{"formula": "amorphous In-Ga-Zn oxide (In:Ga:Zn = 2:1:1)", "case": "Ga atom (with a share of the trapped electrons; neighbours O at 1.89, 2.01 and 2.06 Å; nearest metal Ga at 2.63 Å; 1.43 Å from the defect) at an O vacancy (charge 0; the missing O was bonded to 2 Ga and 1 Zn; nearest metals Ga at 1.4 Å, Ga at 1.5 Å, Zn at 2.1 Å, Ga at 2.8 Å and Ga at 3.7 Å)", "xc": "r²SCAN", "remark": "not checked against measurements; a learned potential made the glass; with the core hole its sign may differ", "initial-state chemical shift of the Ga 1s binding energy from its mean in the defect-free film [eV]": 0.52, "initial-state contribution to the Ga 1s binding energy shift, referenced to the same atom with no defect present [eV]": 0.23}
{"formula": "titanium monosilicide", "sg": "Pnma, orthorhombic", "case": "interstitial H diffusion", "xc": "RPBE on rescaled r²SCAN geometries", "remark": "not checked against measurements", "3D migration energy barrier Em without zero-point correction [eV]": 0.79, "3D diffusion barrier with r2SCAN zero-point correction [eV]": 0.81}
{"formula": "α-quartz silicon dioxide", "sg": "P3221, trigonal", "case": "Na interstitial, spin state with total moment 0 μB for defect charge +1 and 1 μB for defect charge 0", "xc": "DD-r²SCAN", "remark": "one charge is never the lowest (negative U); one vibration describes it poorly; from an extrapolated curve; such values missed their lab check", "HR factor, q = 0, starting at the q = +1 geometry": 110}
{"formula": "*RuH2(PF3)3 → *RuH(PF3)3 + *H over Ru(0001)", "xc": "RPBE//rev-vdW-DF2", "remark": "this method puts whole depositions too far uphill", "ΔrE for separately adsorbed species [eV]": -0.15}